Within MACE-MPA-0 (machine-learned potential), GaAlPSb (P3m1, trigonal) is found to have a G_Hill of 30.11 GPa, a VRH-averaged elastic modulus E of 78.09 GPa, a C11 of 99.88 GPa, a C12 of 43.67 GPa, a C13 of 39.50 GPa and a C33 of 134.1 GPa.